Within r2SCAN+rVV10, a slab model of the cubic ZrO2 (111) surface (Fm-3m, free-standing, 5 cation layers) (at a biaxial strain of +3%, bare, with symmetry imposed) (remark: not checked against measurements; keeps its phase only while its symmetry is held) is found to have a mean bond length of O bound to 3 cations (at the surface) of 2.26 Å, a mean Bader charge of O bound to 3 cations (at the surface) of -1.35 e, a mean bond length of O bound to 4 cations (at the surface) of 2.21 Å and a mean Bader charge of O bound to 4 cations (at the surface) of -1.35 e.